First-principles data

## gallium antimonide (GaSb), Sb vacancy defect paired with Be substituting for Ga (VSb–BeGa), +2 charge state, C_3v configuration
RPBE at r2SCAN's lattice results
mean distance from Be to 3 Sb neighbours (for the defect's Be, 64-site cell, one k-point): 2.394 Å